Simulation summary

Within PBE, tetragonal GeSb2Se4 in I-4m2, no. 119 is found to have a cell volume per atom of 26.6 Å3/atom.

tetragonal Mn-Ni compound MnNi3 in P4/mmm, no. 123 was studied in PBE (remark: not the ground state), where its density of states N(E) averaged over approximately EF ± 0.2 eV equals 1.818 states/eV per atom, its mean Fermi speed equals 1.979 10⁵ m/s, its spin polarization near the Fermi level equals 0.90 % and its largest local magnetic moment (spin contribution) equals 1.980 μB. As measured, MnNi3 (Pm-3m) has an ordered moment of 3.18 μB (powder, for Mn, ordered, W = 0.905, neutron diffraction).

tetragonal strontium hafnium titanium oxide Sr3HfTi2O9 in P4/mmm, no. 123 (16 GPa) was studied in PBE, where its lattice constant a equals 3.919 Å, its length of lattice vector c equals 11.66 Å, its calculated density equals 6.317 g/cm³, its mean distance to the closest neighbouring atom equals 2.087 Å, its smallest first-neighbour distance of oxygen equals 1.885 Å and its longest O–X distance (X = first-shell neighbor) equals 2.047 Å.

Within PET-MAD-S 1.6 (machine-learned potential), trigonal lead mercury zinc sulfide PbHgZn6S8 in P3m1, no. 156 (remark: without LO-TO splitting) is found to have a highest-frequency Γ mode without LO–TO splitting of 339 1/cm.

trigonal cadmium copper oxide CdCuO2 in P3m1, no. 156 was studied in r²SCAN, where its density of states N(E) averaged over approximately EF ± 0.2 eV equals 0.833 states/eV per atom and its mean Fermi speed equals 1.709 10⁵ m/s.

trigonal tungsten molybdenum nitride WMo2N3 in P-3m1, no. 164 was studied in MACE-MPA-0 (machine-learned potential), where its elastic stiffness c44 equals 204.5 GPa.

orthorhombic Mn-Fe-Ni compound MnFeNi2 in Pmm2, no. 25 (ε = -3.6% along [100], all other strain components zero) was studied in PBEsol (remark: doubtful), where its mean distance to the closest neighbouring atom equals 2.355 Å, its smallest first-neighbour distance of iron equals 2.355 Å and its longest Fe–X distance (X = first-shell neighbor) equals 2.513 Å.

Within PBEsol, tetragonal LaSc2S4I in P4/mmm, no. 123 (remark: doubtful) is found to have an orientationally averaged electronic relative permittivity εr,∞ of 6.345 and an isotropically averaged refractive index n(λ → ∞) of 2.519.

Within r2SCAN+D3(BJ), a 2D sheet of GaS (gallium monosulfide) (same cell size and shape as GaSe) is found to have a CBM effective mass of 0.20 m_0.

tetragonal indium aluminum oxide InAlO3 in I4/mcm, no. 140 was studied in PBE (remark: doubtful), where its hole effective mass mh* harmonically averaged over directions equals 2.377 m_0.

monoclinic In2Al3NP4 in Cm, no. 8 (biaxial ε∥ = +1%, (010) plane) was studied in GFN1-xTB (tight binding), where its E_strained − E_unstrained equals 1.572 meV atom⁻¹ and its ⟨σ∥⟩ (tension positive) equals 1.192 GPa.

monoclinic barium antimonide BaSb2 in P2_1/m, no. 11 (biaxial ε∥ = -1.5%, (001) plane) was studied in r²SCAN, where its cell volume per atom equals 35.8 Å3/atom.